Simulation summary

BiSb3Se2Te4 [Cm, #8] / PBE / formation energy -0.2 eV per atom